DFT results

- LaIrS3 (Pnma): r²SCAN formation energy per atom -1.50 eV/atom
- BaGa2TiO6 (R3): r²SCAN formation energy per atom -2.68 eV/atom
- SrLaAl (P21/m): r²SCAN formation energy per atom -0.29 eV/atom
- RbCuCoO2 (P21): r2SCAN+U formation energy per atom -1.06 eV/atom
- Hf3MnRuAlO (F-43m): r²SCAN formation energy per atom -1.19 eV/atom
- HfTa2CoB3 (Cmcm): r²SCAN formation energy per atom -0.69 eV/atom
- NiAlSb (P-3m1): r2SCAN+rVV10 formation energy per atom -0.41 eV/atom
- β-mercury(II) chromate: r²SCAN formation energy per atom -1.33 eV/atom